DFT results

| Compound | Theory | Ideal work of separation [J/m²] | Minimum interfacial distance [Å] | Interfacial dipole energy [eV] |
|---|---|---|---|---|
| cubic perovskite RbCaF₃ (100)/tetragonal MgH₂ (100) stack | r2SCAN+rVV10 | 0.573 | 2.08 | -2.74 |